First-principles data

monoclinic Mo3NbTaTi [P2/c], 2/2 superlattice by DFT-r2SCAN -> average distance d_avg from Ta to the 14 nearest atoms 2.974 angstrom, average distance d_avg from Ti to the 14 nearest atoms 2.972 angstrom